Computed values

According to HSE, the orthorhombic ZrNiGe(010) surface (space group #62) (5.8 Å thick) has a density of states within about 0.2 eV of the Fermi energy of 0.508 states/eV per atom.

At the rMS-RPBEl level, the cubic SrLaCoH6(110) surface (space group #216) (7.7 Å thick) (remark: doubtful) shows a work function φ of 2.74 eV.

At the HSE03 level, a film, in (001) orientation, of CoNi2 (t ≈ 10 Å, outermost Ni atoms replaced with Pt) shows a computed bandgap of 0.00 eV.

According to r²SCAN, a neutral As-site vacancy (V_As) (site 4 of 4) in trigonal Al2PAs (space group #156) (64-atom host supercell) (remark: doubtful) has a computed largest energy gap near the Fermi level of 0.452 eV.

According to r²SCAN, the cubic CsBaIrH6(110) surface (space group #216) (8.8 Å thick) has an electron affinity χ of 1.40 eV.

According to r²SCAN, Sc3AsSeS (space group Imm2) has a v_t (polycrystal) of 3.580 km/s and a Debye characteristic temperature from elastic data of 438.8 K.

At the HSE level, an Au-for-Ir substitution (Au_Ir) in tetragonal Ti2IrSi2 (space group #127) (1 out of 8) shows a substitution energy E_sub of 2.27 eV.

At the DFT-LDA level, monoclinic Sn3Si4C3 (space group #8) (remark: doubtful: it includes the strain energy of another functional's geometry) shows a formation energy of 0.41 eV/atom.

According to GGA-PBEsol, a neutral Si-site vacancy (V_Si) (site 1 of 8) in triclinic HfTiNi2Si8 (space group #1) (36-atom host supercell) (remark: doubtful: a label or description may not fit the structure that was computed) has a density of states within about 0.4 eV of the Fermi energy of 0.398 states/eV per atom.

According to r2SCAN+SOC, the (10-10) surface of ZrRh3Ge2 (space group P63/mmc) (11.0 Å film) has a density of states within about 0.2 eV of the Fermi energy of 0.424 states/eV per atom.

At the SCAN level, a Mo-for-Si substitution (Mo_Si) in α-FeSi2 (1 out of 16) shows a density of states within about 0.4 eV of the Fermi energy of 0.396 states/eV per atom.

At the DFT-LDA level, an In-for-Ge substitution (In_Ge) in tetragonal ScZn2Ge (space group #123) (1 out of 8) (remark: doubtful: it includes the strain energy of another functional's geometry) shows a substitution energy E_sub of 0.47 eV.